Simulation summary

- Ir3GdO6 in C2/m: r2SCAN formation energy per atom -1.35 eV atom⁻¹
- chalcopyrite copper aluminium disulphide: r2SCAN formation energy per atom -0.97 eV atom⁻¹
- ordered Sb2Te1.5Se1.5 in R3m: HSE06+D3 formation energy per atom -0.21 eV atom⁻¹
- half-Heusler IrNbGe: r2SCAN formation energy per atom -0.73 eV atom⁻¹
- FeEu2H6 in Fm-3m: r2SCAN formation energy per atom -0.58 eV atom⁻¹
- ordered Mg0.5Zn0.5S in Pna21: HSE06 formation energy per atom -1.27 eV atom⁻¹
- Rh3VTaMgSb3 in Cm: SCAN formation energy per atom -0.69 eV atom⁻¹
- BiAsSe2 in R-3m: PBEsol formation energy per atom -0.05 eV atom⁻¹
- Ta7Cu3O19 in P63/m: r2SCAN+U formation energy per atom -2.78 eV atom⁻¹
- Lu2Pb4O7 in Ima2, treated as non-magnetic: r2SCAN formation energy per atom -2.21 eV atom⁻¹
- OsOBr2 in Immm: r2SCAN+rVV10 formation energy per atom -0.60 eV atom⁻¹
- Sc4GeS3 in P4/mmm: r2SCAN formation energy per atom -1.83 eV atom⁻¹